With r2SCAN+U, we obtain for O10 Pa1 Pu4 (I4/m, no. 87) a resistivity times mean free path along worst axis of 93.7 ×10⁻¹⁶ Ω m² and a spin polarisation of current of 100 %.

Calculations on WRh3Pt (P-1) with r2SCAN meta-GGA yield a resistivity times mean free path along worst axis of 12.7 ×10⁻¹⁶ Ω m².

With r2SCAN meta-GGA, we obtain for Ru1 Sc1 Zn2 (I4/mmm, no. 139) a resistivity times mean free path along worst axis of 15.6 ×10⁻¹⁶ Ω m².

Calculations on Ni1 Pd1 Y4 (C2/c, no. 15) with r2SCAN meta-GGA yield a resistivity times mean free path along worst axis of 32.6 ×10⁻¹⁶ Ω m².